We ran HSE06 on a V$_{As}^{0}$ center (site 7 of 7) in ordered Ga$_{0.5}$Al$_{0.5}$As$_{0.875}$Sb$_{0.125}$ [Cm, monoclinic] (32-atom supercell, elemental reference states) (remark: doubtful: it includes the strain energy of another functional's geometry) and found that its formation enthalpy is 4.00 eV.

When Ta3Mo2Rh [Cmmm] is calculated with PBEsol (remark: without LO-TO splitting), the ω$_{max}$(Γ) is 243 1/cm.

When Si substituting for Sb in La3SbO3 [P-1] (1 in 4) is calculated with HSE12s (remark: doubtful), the calculated maximum gap around the Fermi energy is 0.743 eV, the total magnetic moment per cell is 0.000 μB and the maximum spin magnetic moment on a single atom is 0.000 μB.

When La$_4$Y$_4$Sc [I4/mmm, tetragonal] is calculated with HSE06, the mean density of states in a window of roughly ±0.2 eV centred on E$_F$ is 1.315 states/eV per atom.

When TaV2Si6 [C222] is calculated with PBEsol, the average volume per atom is 13.1 Å³ per atom.

We ran B3LYP on a V$_{Ti}^{0}$ center in STO (SrTiO$_3$) [R$\bar{3}$c, rhombohedral] (40 atoms per supercell) (remark: doubtful) and found that its total magnetic moment per cell is 4 μB.

We ran r2SCAN on the Co$_5$Pt$_4$Ni$_4$ (110) surface [I4/m, tetragonal] (13.0 Å thick film) and found that its mean density of states in a window of roughly ±0.2 eV centred on E$_F$ is 0.912 states/eV per atom, its electron spin polarization in an energy window around E$_F$ is -70.13 % and its maximum spin magnetic moment on a single atom is 2.131 μB.

We ran r²SCAN+SOC on the ZrTa$_2$WC$_4$ (100) surface [I$\bar{4}$m2, tetragonal] (11.2 Å thick film) (remark: doubtful: it includes the strain energy of another functional's geometry) and found that its surface energy is 1.43 J/m².